We ran LDA on Mo3Se2S4 [#1] (remark: doubtful: it includes the strain energy of another functional's geometry) and found that its energy of formation is -1.0 eV/atom.

When CrMo3C2N2 [#164] is calculated with LDA (remark: doubtful: it includes the strain energy of another functional's geometry), the energy of formation is -0.5 eV/atom.

We ran PBE on FeTeS [#31] and found that its energy of formation is -0.3 eV/atom.

When KScSn2O6 [#25] is calculated with rSCAN (remark: doubtful: it includes the strain energy of another functional's geometry), the energy of formation is -2.2 eV/atom.

When CuHg3S4 [#25] is calculated with r²SCAN (remark: doubtful: it includes the strain energy of another functional's geometry), the energy of formation is -0.2 eV/atom.

We ran SevenNet-0 (machine-learned potential) on ordered Cd0.6Hg0.4S0.4Te0.6 [#8] and found that its energy of formation is -0.4 eV/atom.

When ordered SnS1.5Se0.5 [#166] is calculated with r²SCAN, the energy of formation is -0.5 eV/atom.

When ordered Mg0.5Hg0.25Zn0.25Se [#8] is calculated with PBEsol, the energy of formation is -0.8 eV/atom.

We ran LDA on a two-dimensional structure of r-BN [#160] (1-layer) and found that its energy of formation is -1.5 eV/atom.

We ran PBE+D3(BJ) on In6Te3Se2S [#156] and found that its energy of formation is -0.4 eV/atom.

We ran PBE on beta-MgPd3 [#221] (remark: doubtful: it includes the strain energy of another functional's geometry) and found that its energy of formation is -0.4 eV/atom.

When AlIn2Ga3P6 [#8] is calculated with PET-MAD-S 1.6 (machine-learned potential), the energy of formation is -0.3 eV/atom.